Crystal & System & Theory & Remark & Peak restoring force on Br [eV/Å] & Vertical distance risen by Br at the point of strongest force [angstrom] & Ejection angle from the surface normal as the Br clears the surface [degrees] & Kinetic energy of the outgoing bromine atom transverse to the surface normal as it comes free [eV] & Instantaneous kinetic energy of the substrate atoms as the Br breaks clear [eV] & Greatest atomic displacement in the substrate at the instant the recoiling Br escapes [angstrom] \\
\hline
initially bare amorphous HfO2, then modified (added HBr: 0.8 per nm²) & recoil ejection of Br from the surface, kick along the outward normal to the Br atom, which has 1 Br-Hf bond to the surface and is outermost, 1.19 nm² cell at 0 K, one trajectory after a recoil of 5.534 eV & r2SCAN molecular dynamics & the fragment may still share charge with the slab where its flight was stopped; a learned potential made the glass & 1.92 & 0.68 & 8 & 0.04 & 0.15 & 0.57 \\